| compound | space group | system | functional | remark | result | experimental value |
|---|---|---|---|---|---|---|
| orthorhombic caesium sulfide (Cs2S) | Pbca | - | DFT-HSE06 | - | computed band gap 2.9 eV | - |
| cubic Yb2ZnPb | Fm-3m | no spin | DFT-r2SCAN | - | bulk modulus K 46 GPa | - |
| cubic Ra2BaWO6 | Fm-3m | - | DFT-r2SCAN | - | theoretical density 8.14 g cm⁻³; energy above the convex hull of competing phases 17 meV/atom; E_coh per atom 5.82 eV per atom | - |
| monoclinic CsCuSCl5 | C2/c | - | r2SCAN+rVV10 | the magnetic order is undecided | largest atomic magnetic moment 0.57 μB; μ0M 0.00 T; energy gain of the FM state over the most stable alternative spin configuration 0.0 meV per magnetic atom | - |
| tetragonal Gd2PdO4 | I4/mmm | - | DFT-r2SCAN | - | net magnetization 0.0 μB/atom | - |
| monoclinic Mn5O8 | C2/m | - | r2SCAN+rVV10 | - | theoretical density 5.05 g cm⁻³; energy above the convex hull of competing phases -11 meV/atom; E_coh per atom 5.21 eV per atom | density = 4.85 g/cm³ (monoclinic, 293 K) |
| monoclinic Ni2Mn3O8 | C2/m | - | DFT-HSE06 | - | computed lowest direct bandgap 3.27 eV; theoretical density 5.29 g cm⁻³ | - |
| rhombohedral AgCuCl2 | R3m | - | r2SCAN+rVV10, for its lowest face | - | surface energy γ 0.29 J/m^2; E_vac − E_VBM for this surface 5.58 eV | - |
| orthorhombic chromium tantalate (CrTaO4) | Cmmm | start: r²SCAN | spin-polarised G0W0@r2SCAN (with PBEsol+U's spin-orbit coupling added) | - | Eg (r²SCAN+G₀W₀+SOC) 2.09 eV; CBM spin splitting (G0W0+SOC, r²SCAN starting point) 0.00 eV; onset of unoccupied d states measured from the conduction band bottom (G0W0+SOC, r2SCAN starting point) 0.00 eV | - |
| orthorhombic BaCuInSeS2 | Cmcm | - | r2SCAN+rVV10 | - | bulk modulus K 55 GPa | - |
| rhombohedral Na2TeCl6 | R-3 | - | r2SCAN+rVV10 | - | computed band gap 3.3 eV | - |
| orthorhombic MnCrO2(OH)2 | Fdd2 | - | r2SCAN+U | - | cell volume per atom 8 Å³/atom | - |
| VSbO4 | I41md | - | DFT-r2SCAN | - | net magnetization 0.3 μB/atom | - |
| alpha-lithium nitridoborate | - | - | DFT-HSE06 | - | computed lowest direct bandgap 5.25 eV; theoretical density 1.79 g cm⁻³; energy above the convex hull of competing phases -142 meV/atom | Li3BN2 (α, tetragonal, P42212): density = 1.747 g/cm³ (calculated from X-ray cell) |
| CoSi2 | Cmce | - | DFT-r2SCAN | - | net magnetization 0.0 μB/atom | - |
| orthorhombic KLiBeO2 | Pbcm | - | r2SCAN+rVV10 | - | net magnetization 0.0 μB/atom | - |